Computed values

- monoclinic ZrV3O9 [Cc]: r2SCAN+U E_VBM − E_VBM(opposite spin) 2.41 eV, energy of the other spin channel's band edge above the conduction band minimum 0.29 eV
- monoclinic CeIn3Br6 [P2_1/c]: r2SCAN+U E_VBM − E_VBM(opposite spin) 0.31 eV, energy of the other spin channel's band edge above the conduction band minimum 0.73 eV
- monoclinic LiTl2MnBr6 [P2_1/c]: r2SCAN+U+rVV10 E_VBM − E_VBM(opposite spin) 0.06 eV, energy of the other spin channel's band edge above the conduction band minimum 2.97 eV
- triclinic C10H10CuN2O6P2 [P-1]: r2SCAN+rVV10 E_VBM − E_VBM(opposite spin) 0.16 eV, energy of the other spin channel's band edge above the conduction band minimum 1.18 eV
- rhombohedral MgOsF6 [R-3]: r2SCAN E_VBM − E_VBM(opposite spin) 0.63 eV, energy of the other spin channel's band edge above the conduction band minimum 2.16 eV
- LiNp2I8 [P-1]: r2SCAN+rVV10 E_VBM − E_VBM(opposite spin) 0.68 eV, energy of the other spin channel's band edge above the conduction band minimum 1.88 eV
- trigonal GaAmTeO6 [P-31c]: r2SCAN E_VBM − E_VBM(opposite spin) 2.13 eV, energy of the other spin channel's band edge above the conduction band minimum 1.27 eV
- Na3RhTi2S6 [C2/m]: r2SCAN E_VBM − E_VBM(opposite spin) 1.46 eV, energy of the other spin channel's band edge above the conduction band minimum 0.20 eV